Simulation summary

SG4 gives Hf₃RuCN₃ [Pm3̄m, no. 221] a D(E) averaged from about 0.2 eV below to about 0.2 eV above EF of 0.404 states/eV per atom.
r²SCAN+rVV10 predicts that intermetallic Zr₄NiCu₃ [P4/mmm, no. 123] has a heat of formation of -0.15 eV atom⁻¹.
DFT-PBEsol gives AgPSe [Pnma, no. 62] a volume per atom of 22.0 Å³ per atom.
HSEsol gives BeMg₄S₄Te [R3m, no. 160] a volume per atom of 22.5 Å³ per atom.